calcium aluminum oxide Ca11Al14O32 (C2) | DFT (r2SCAN) (remark: signs depend on the cell's orientation) | d34: -3.9 pC/N | d36: -0.1 pC/N
BaYAgSe3 (Cmcm) | r2SCAN+rVV10 | maximum phonon frequency: 214 1/cm | frequency of the highest longitudinal optical (LO) mode at the Γ point: 214 1/cm | DOS-weighted average phonon frequency ω_av: 118 1/cm | Debye temperature from the mean phonon frequency: 227 K | width of the largest phonon bandgap: 0 1/cm | ZPE: 22.0 meV/atom
Cd3ZnTe4 (I-42m), electrons | HSE06+SOC | Seebeck coefficient α for a doping density of 1e+18/cm³ at 600 K: -298 μV K⁻¹ | Seebeck coefficient α for a doping density of 1e+19/cm³ at 600 K: -128 μV K⁻¹
ZnTiSb2O6 (P1) | DFT (r2SCAN) (remark: signs depend on the cell's orientation) | piezoelectric modulus e11: 3.15 C/m2 | piezoelectric modulus e12: 0.94 C/m2 | piezoelectric modulus e13: -0.66 C/m2 | piezoelectric modulus e14: -0.88 C/m2 | piezoelectric modulus e15: 1.61 C/m2 | piezoelectric modulus e16: -1.18 C/m2
Bi2OSe2 (Cmc21) | r2SCAN+rVV10 and r2SCAN | largest thickness-shear coupling k²: 6.4 % | maximum e_31,f of a clamped film: 0.82 C/m2 | (e_31,f²/ε)_max: 2.3 GPa
spinel Co3O4 | r2SCAN+U (remark: without LO-TO splitting) | highest optical phonon frequency at Γ: 711 1/cm; vs experiment: highest zone-centre phonon 691 cm⁻¹ (spinel, 312 K, A1g, Raman-active modes only)
ordered SnSe0.75S0.25 (Pm) | r2SCAN+rVV10 and r2SCAN | longitudinal e_max: 0.35 C/m2 | maximum longitudinal piezoelectric coefficient d_33*: 8.1 pC/N | largest shear piezoelectric modulus d: 16.8 pC/N | magnitude of the piezoelectric charge constant under hydrostatic pressure: 2.7 pC/N | maximum longitudinal piezoelectric voltage coefficient: 31.2 mV m/N | square of the maximum thickness-mode electromechanical coupling factor: 0.8 %
Li3Zn2SbO6 (C2/m), free holes | HSE06+SOC | Seebeck coefficient α for a doping density of 1e+18/cm³ at 600 K: 832 μV K⁻¹ | Seebeck coefficient α for a doping density of 1e+19/cm³ at 600 K: 633 μV K⁻¹ | Seebeck coefficient α for a doping density of 1e+20/cm³ at 600 K: 436 μV K⁻¹ | Seebeck coefficient α for a doping density of 1e+21/cm³ at 600 K: 247 μV K⁻¹